| Formula | Symmetry | Case | Functional | Result |
|---|---|---|---|---|
| InGa4N2Sb3 | R3m, rhombohedral | - | GGA-PBEsol | density of states within about 0.2 eV of the Fermi level 0.219 states/eV per atom |
| In2GaP2As | P-3m1, trigonal | - | GGA-PBEsol | density of states within about 0.2 eV of the Fermi level 0.455 states/eV per atom |
| ordered W0.5Mo0.5 | Cmme, orthorhombic | under 3 GPa | DFT-LDA | density of states within about 0.2 eV of the Fermi level 0.561 states/eV per atom; mean Fermi velocity 7.434 10⁵ m/s |
| ordered Zr0.5Ti0.5SSe | Pm, monoclinic | -1.2% equibiaxial strain in (100) | GGA-PBEsol | density of states within about 0.2 eV of the Fermi level 0.180 states/eV per atom |